Simulation summary

## CrSAt in Pmmn
r²SCAN+rVV10 results
in-plane hole effective mass: 0.49 mₑ
hole DOS mass mdh: 0.82 mₑ
valence band effective density of states Nv at 300 K: 1.9e+19 cm⁻³
VB1–VB2 splitting in the spin channel of the VBM: 0.03 eV
energy separation between the spin-up and spin-down valence-band maxima: 0.05 eV

## Mn4In4Se5S5 in Cm
r²SCAN+rVV10 results
in-plane hole effective mass: 0.78 mₑ
hole DOS mass mdh: 1.3 mₑ
valence band effective density of states Nv at 300 K: 3.7e+19 cm⁻³
VB1–VB2 splitting in the spin channel of the VBM: 0.04 eV
energy separation between the spin-up and spin-down valence-band maxima: 0.29 eV